First-principles data

- missing O atom with 2 Cl atoms added, near the boundary of amorphous HfO2 on amorphous In2O3, 0.6 Å from interface 1 on the amorphous In2O3 side: DFT-r2SCAN (remark: one site in one model; the glass itself may hold the carrier; includes a wider rearrangement of the stack; the same calculation in HSE06 missed its lab check) +2/0 CTL referenced to the VBM of amorphous In2O3 0.42 eV